* Au3In (space group Pmmn), at 3 GPa: GGA-PBEsol electronic DOS in a window of about ±0.2 eV centered on the Fermi energy 0.298 states/eV per atom
* Mn3Si (space group Pm-3n): AM05 E$_f$ -0.38 eV atom⁻¹ [measured: Mn3Si (cubic, Fm-3m): formation enthalpy -110.5 kJ/mol (298 K)]
* Mo2GaC MAX phase (space group P63/mmc), -1% uniaxial strain along [1-100]: HSE electronic DOS in a window of about ±0.2 eV centered on the Fermi energy 0.433 states/eV per atom, energy relative to the unstrained structure 0.812 meV per atom, stress along the uniaxial loading direction (positive for tension) -2.554 GPa
* ZnHg3Se4 (space group P-43m): r²SCAN volume 27.8 Å^3/atom
* platinum monoboride (PtB) (space group Pnma), keeping the NiB lattice: HSE electronic DOS in a window of about ±0.2 eV centered on the Fermi energy 0.186 states/eV per atom
* La$_3$LuO$_6$ (space group P3m1), pressure: 15 GPa: CHGNet 0.3.0 (machine-learned potential) volume 14.1 Å^3/atom
* In$_2$AlAsSb$_2$ (space group P3m1), biaxially strained by +2% in the (0001) plane, cell otherwise fixed: GGA-PBEsol energy relative to the unstrained structure 8.540 meV per atom, mean in-plane stress σ$_∥$ (positive = tensile) 2.142 GPa
* selenium disulfide (SeS$_2$) (space group C2), +1.5% strain applied along the [010] axis: DD-RSH-CAM theoretical band gap 2.59 eV
* Ca$_2$LuWO$_6$ (space group C2/m): HISS electronic DOS in a window of about ±0.2 eV centered on the Fermi energy 0.252 states/eV per atom
* Cu2ZnGeTe4 (space group I-4): GGA-PBEsol theoretical band gap 0.00 eV
* MgPt2In (space group Fm-3m): SevenNet-0 (machine-learned potential) (remark: doubtful: the cell is unstable against strain in DFT) elastic tensor component C$_{11}$ 124.4 GPa, elastic tensor component C$_{12}$ 138.1 GPa, elastic tensor component C$_{44}$ 31.31 GPa
* Cd$_4$HgSeTe$_4$ (space group I$\bar{4}$m2): r2SCAN+rVV10+SOC volume 33.2 Å^3/atom